Calculated properties

crystal & space group & method & density of states within about 0.4 eV of the Fermi level [states/eV per atom] \\
\hline
Ag3InSn2 & Cmcm & DFT (PBEsol) & 0.332 \\